Simulation summary

r²SCAN+rVV10 run on BiIn (P4/nmm) finished: interband ε2 (0.5 eV) = 47, interband ε2 (0.75 eV) = 39, interband ε2 (1 eV) = 35, interband ε2 (1.25 eV) = 41, interband ε2 (1.5 eV) = 49, interband ε2 (2 eV) = 42
r²SCAN run on Ca3In3Rh2 (P-62m) finished: interband ε2 (0.5 eV) = 61, interband ε2 (0.75 eV) = 34, interband ε2 (1 eV) = 24, interband ε2 (1.25 eV) = 11, interband ε2 (1.5 eV) = 9.9, interband ε2 (2 eV) = 11
r²SCAN run on Y5P4Se (C2/m) finished: interband ε2 (3 eV) = 8.7, interband ε2 (5 eV) = 8.4
r²SCAN run on Sm2MnGa6 (Fm-3m) finished: interband ε2 (3 eV) = 20, interband ε2 (5 eV) = 9.9
r²SCAN run on Mn2NiPd5 (I4/mmm) finished: interband ε2 (3 eV) = 13, interband ε2 (5 eV) = 5.4
r²SCAN run on GaPtZr (P-62c) finished: interband ε2 (3 eV) = 17, interband ε2 (5 eV) = 12
r²SCAN run on YMgPt (Pnma) finished: interband ε2 (3 eV) = 7.3, interband ε2 (5 eV) = 5.5
r²SCAN run on PdPt12Zn3 (P4/mmm) finished: interband ε2 (3 eV) = 13, interband ε2 (5 eV) = 4.7
r²SCAN run on AuNiY2 (P21/m) finished: interband ε2 (3 eV) = 8.1, interband ε2 (5 eV) = 4.4
r²SCAN run on Ba2In (I4/mmm) finished: interband ε2 (3 eV) = 5.3, interband ε2 (5 eV) = 2.6
r²SCAN run on Pd5RhSc2 (Pbam) finished: interband ε2 (3 eV) = 14, interband ε2 (5 eV) = 7.5
r²SCAN run on La2PdSn (Amm2) finished: interband ε2 (0.5 eV) = 45, interband ε2 (0.75 eV) = 41, interband ε2 (1 eV) = 30, interband ε2 (1.25 eV) = 28, interband ε2 (1.5 eV) = 21, interband ε2 (2 eV) = 16
r²SCAN run on In5La2Pt4 (Fmmm) finished: interband ε2 (0.5 eV) = 67, interband ε2 (0.75 eV) = 48, interband ε2 (1 eV) = 36, interband ε2 (1.25 eV) = 23, interband ε2 (1.5 eV) = 19, interband ε2 (2 eV) = 17
r²SCAN run on AgCu4Zn2 (Immm) finished: interband ε2 (3 eV) = 9.2, interband ε2 (5 eV) = 5.1
r²SCAN run on CaRu2Ga2C (P4/mmm) finished: interband ε2 (3 eV) = 11, interband ε2 (5 eV) = 8.0
r²SCAN run on InSe2Ti (P-6m2) finished: interband ε2 (0.5 eV) = 32, interband ε2 (0.75 eV) = 32, interband ε2 (1 eV) = 13, interband ε2 (1.25 eV) = 8.1, interband ε2 (1.5 eV) = 12, interband ε2 (2 eV) = 11
r²SCAN run on Mg3Rh4Si (R-3m) finished: interband ε2 (0.5 eV) = 47, interband ε2 (0.75 eV) = 26, interband ε2 (1 eV) = 22, interband ε2 (1.25 eV) = 18, interband ε2 (1.5 eV) = 17, interband ε2 (2 eV) = 15
r²SCAN run on Ni5Ga (Cmmm) finished: interband ε2 (3 eV) = 10, interband ε2 (5 eV) = 7.1
r²SCAN run on AuBe5-type HfNi5 finished: interband ε2 (3 eV) = 12, interband ε2 (5 eV) = 9.7
r²SCAN run on Cu8In3Mg (P3m1) finished: interband ε2 (0.5 eV) = 104, interband ε2 (0.75 eV) = 103, interband ε2 (1 eV) = 50, interband ε2 (1.25 eV) = 31, interband ε2 (1.5 eV) = 32, interband ε2 (2 eV) = 28
r²SCAN run on fluorite-type PtSn2 finished: interband ε2 (0.5 eV) = 26, interband ε2 (0.75 eV) = 27, interband ε2 (1 eV) = 27, interband ε2 (1.25 eV) = 21, interband ε2 (1.5 eV) = 17, interband ε2 (2 eV) = 30
r²SCAN run on Au6Si2Sr (P4/mmm) finished: interband ε2 (3 eV) = 13, interband ε2 (5 eV) = 5.0
r²SCAN run on CoMoTi2 (Fm-3m) finished: interband ε2 (0.5 eV) = 54, interband ε2 (0.75 eV) = 55, interband ε2 (1 eV) = 40, interband ε2 (1.25 eV) = 44, interband ε2 (1.5 eV) = 35, interband ε2 (2 eV) = 28
r²SCAN run on Al3Ge2La3Zn (P-62m) finished: interband ε2 (3 eV) = 18, interband ε2 (5 eV) = 7.0